Computed values

RhAl (space group Pm-3m), In migration by the vacancy mechanism, on Rh's site, paired with a vacancy of Rh by optB86b-vdW on r2SCAN geometries (remark: the same calculation in r2SCAN missed its lab check; may not be converged with the cell's size; an upper bound) => diffusion activation energy at constant vacancy concentration 2.96 eV
ZrN (space group Fm-3m), K migration by the vacancy mechanism, on Zr's site, paired with a vacancy of Zr by DFT-r2SCAN (remark: this method missed its lab check) => diffusion activation energy at constant vacancy concentration 4.11 eV
IrAl (space group Pm-3m, No. 221), vacancy-assisted Y migration, occupying the Ir lattice site, associated with a missing Ir atom by optB86b-vdW on r2SCAN geometries (remark: the same calculation in r2SCAN missed its lab check; may not be converged with the cell's size; an upper bound) => diffusion activation energy at constant vacancy concentration 3.46 eV
pentatitanium trisilicide (space group P6_3/mcm, No. 193), vacancy-assisted Hf migration, occupying the Ti lattice site, associated with a missing Ti atom by DFT-r2SCAN (remark: this method missed its lab check; a structure wasn't relaxed in its final electronic state) => diffusion activation energy at constant vacancy concentration 2.91 eV
OsAl (space group Pm-3m, No. 221), vacancy-assisted La migration, begun from La on an Os site and an Os vacancy, lowest pair configuration with La relocated to an Al site by DFT-r2SCAN (remark: this method missed its lab check; an upper bound) => diffusion activation energy at constant vacancy concentration 2.46 eV
Ni2Al3 (space group P-3m1, No. 164), vacancy-assisted Ru migration, occupying the Al lattice site, associated with a missing Al atom by RPBE on r2SCAN geometries (remark: the same calculation in r2SCAN missed its lab check) => diffusion activation energy at constant vacancy concentration 0.94 eV
RuTi (space group Pm-3m, No. 221), vacancy-assisted Ca migration, begun from Ca on an Ru site and an Ru vacancy, lowest pair configuration with Ca relocated to an Ti site by optB86b-vdW on r2SCAN geometries (remark: the same calculation in r2SCAN missed its lab check; a structure wasn't relaxed in its final electronic state; may not be converged with the cell's size; an upper bound) => diffusion activation energy at constant vacancy concentration 3.73 eV
HfB2 (space group P6/mmm), V migration by the vacancy mechanism, on Hf's site, paired with a vacancy of Hf by RPBE on r2SCAN geometries (remark: the same calculation in r2SCAN missed its lab check; may not be converged with the cell's size) => diffusion activation energy at constant vacancy concentration 5.47 eV
ruthenium monosilicide (space group Pm-3m, No. 221), vacancy-assisted Co migration, occupying the Si lattice site, associated with a missing Si atom by DFT-r2SCAN (remark: this method missed its lab check; a structure wasn't relaxed in its final electronic state; may not be converged with the cell's size) => diffusion activation energy at constant vacancy concentration 3.07 eV
RuAl (space group Pm-3m), Ca migration by the vacancy mechanism, on Ru's site, paired with a vacancy of Ru by RPBE on r2SCAN geometries (remark: the same calculation in r2SCAN missed its lab check; an upper bound) => diffusion activation energy at constant vacancy concentration 1.74 eV
TiTaN2 (space group I4_1/amd, No. 141), vacancy-assisted Sb migration, ordered-alloy cell, substitutional defect at N as a complex with a N monovacancy by RPBE on r2SCAN geometries (remark: the same calculation in r2SCAN missed its lab check) => diffusion activation energy at constant vacancy concentration 1.74 eV
zirconium carbide (space group Fm-3m, No. 225), vacancy-assisted Sb migration, occupying the C lattice site, associated with a missing C atom by DFT-r2SCAN (remark: this method missed its lab check) => diffusion activation energy at constant vacancy concentration 3.27 eV
HfC (space group Fm-3m), Re migration by the vacancy mechanism, on Hf's site, paired with a vacancy of Hf by optB86b-vdW on r2SCAN geometries (remark: the same calculation in r2SCAN missed its lab check; a lower path may be missing) => diffusion activation energy at constant vacancy concentration 4.16 eV
titanium disilicide (space group Cmcm, No. 63), vacancy-assisted Ta migration, on the Ti site, paired with a V_Ti, axes a < c < b by RPBE on r2SCAN geometries (remark: the same calculation in r2SCAN missed its lab check; an upper bound) => diffusion activation energy at constant vacancy concentration 4.95 eV
MoC (space group P-6m2), Rh migration by the vacancy mechanism, on Mo's site, paired with a vacancy of Mo by optB86b-vdW on r2SCAN geometries (remark: the same calculation in r2SCAN missed its lab check) => diffusion activation energy at constant vacancy concentration 2.91 eV
RhSi (space group Pnma), Cu migration by the vacancy mechanism, on Si's site, paired with a vacancy of Si, axes b < a < c by RPBE on r2SCAN geometries (remark: the same calculation in r2SCAN missed its lab check) => diffusion activation energy at constant vacancy concentration 0.32 eV
tantalum disilicide (space group P6_222, No. 180), vacancy-assisted Ir migration, occupying the Ta lattice site, associated with a missing Ta atom by PBEsol on r2SCAN geometries (remark: the same calculation in r2SCAN missed its lab check; an upper bound; a lower path may be missing) => diffusion activation energy at constant vacancy concentration 5.48 eV
tantalum nitride (space group P-62m, No. 189), vacancy-assisted Hf migration, occupying the Ta lattice site, associated with a missing Ta atom by optB86b-vdW on r2SCAN geometries (remark: the same calculation in r2SCAN missed its lab check; may not be converged with the cell's size) => diffusion activation energy at constant vacancy concentration 3.75 eV
ZrSi2 (space group Cmcm), Pt migration by the vacancy mechanism, on Si's site, paired with a vacancy of Si, axes c < a < b by RPBE on r2SCAN geometries (remark: the same calculation in r2SCAN missed its lab check) => diffusion activation energy at constant vacancy concentration 1.87 eV
palladium silicide (space group P-62m, No. 189), vacancy-assisted Sn migration, occupying the Pd lattice site, associated with a missing Pd atom by DFT-r2SCAN (remark: this method missed its lab check; an upper bound) => diffusion activation energy at constant vacancy concentration 0.99 eV
vanadium nitride (space group P-6m2, No. 187), vacancy-assisted Sc migration, occupying the V lattice site, associated with a missing V atom by RPBE on r2SCAN geometries (remark: the same calculation in r2SCAN missed its lab check; a structure wasn't relaxed in its final electronic state) => diffusion activation energy at constant vacancy concentration 1.80 eV
divanadium nitride (space group P-31m, No. 162), vacancy-assisted Zr migration, occupying the V lattice site, associated with a missing V atom by RPBE on r2SCAN geometries (remark: the same calculation in r2SCAN missed its lab check) => diffusion activation energy at constant vacancy concentration 2.26 eV
dititanium nitride (space group P4_2/mnm, No. 136), vacancy-assisted K migration, occupying the Ti lattice site, associated with a missing Ti atom by PBEsol on r2SCAN geometries (remark: the same calculation in r2SCAN missed its lab check) => diffusion activation energy at constant vacancy concentration 1.54 eV
niobium disilicide (space group P6_222, No. 180), vacancy-assisted Pt migration, occupying the Si lattice site, associated with a missing Si atom by PBEsol on r2SCAN geometries (remark: the same calculation in r2SCAN missed its lab check) => diffusion activation energy at constant vacancy concentration 0.59 eV
W2C (space group P-31m), Sn migration by the vacancy mechanism, on W's site, paired with a vacancy of W by optB86b-vdW on r2SCAN geometries (remark: the same calculation in r2SCAN missed its lab check) => diffusion activation energy at constant vacancy concentration 2.29 eV
MoN (space group Pnma), Ir migration by the vacancy mechanism, on Mo's site, paired with a vacancy of Mo, axes b < c < a by DFT-r2SCAN (remark: this method missed its lab check; the perfect host can distort, which makes this less sure) => diffusion activation energy at constant vacancy concentration 2.12 eV
cobalt disilicide (space group Fm-3m, No. 225), vacancy-assisted La migration, occupying the Si lattice site, associated with a missing Si atom by optB86b-vdW on r2SCAN geometries (remark: the same calculation in r2SCAN missed its lab check; a structure wasn't relaxed in its final electronic state; an upper bound) => diffusion activation energy at constant vacancy concentration -0.35 eV
tungsten carbide (space group P-6m2, No. 187), vacancy-assisted Pt migration, occupying the C lattice site, associated with a missing C atom by DFT-r2SCAN (remark: this method missed its lab check; an upper bound) => diffusion activation energy at constant vacancy concentration 3.07 eV
niobium diboride (space group P6/mmm, No. 191), vacancy-assisted Fe migration, occupying the Nb lattice site, associated with a missing Nb atom by RPBE on r2SCAN geometries (remark: the same calculation in r2SCAN missed its lab check; an upper bound) => diffusion activation energy at constant vacancy concentration 4.56 eV
iridium monosilicide (space group Pnma, No. 62), vacancy-assisted Zr migration, substitutional on the Ir site, paired with an Ir vacancy, b < a < c setting by PBEsol on r2SCAN geometries (remark: the same calculation in r2SCAN missed its lab check; may not be converged with the cell's size) => diffusion activation energy at constant vacancy concentration 2.25 eV
ditantalum nitride (space group P-31m, No. 162), vacancy-assisted Bi migration, occupying the Ta lattice site, associated with a missing Ta atom by DFT-r2SCAN (remark: this method missed its lab check) => diffusion activation energy at constant vacancy concentration 2.78 eV
Nb4N3 (space group I4/mmm), Pt migration by the vacancy mechanism, on Nb's site, paired with a vacancy of Nb by optB86b-vdW on r2SCAN geometries (remark: the same calculation in r2SCAN missed its lab check) => diffusion activation energy at constant vacancy concentration 2.91 eV